Calculated properties

Si(100)-2×1 fully covered by Br-Si-Si-Br dimers, one impact of a neutral 25 eV Ne atom, normal incidence at 0 K, aimed 0.1 Å off the highest Si, the path missing an Br 2.1 Å above the top by 0.77 Å and a top-level Si by 0.10 Å by r²SCAN (remark: not checked against measurements; one trajectory, not a mean) => E(relaxed slab) + E(departed species at rest) − E(initial slab) − E(free projectile) 3.11 eV
fluorinated monoclinic HfO2(-111), with 18.3 F per nm², one impact of a neutral 25 eV Kr atom, incident along the normal, aimed at a point 0.1 Å from the highest Hf atom, on a line that passes 0.54 Å from F 1.8 Å above the top and 0.10 Å from Hf at the top, slab at 0 K by r²SCAN (remark: not checked against measurements; one trajectory, not a mean) => E(relaxed slab) + E(departed species at rest) − E(initial slab) − E(free projectile) 1.25 eV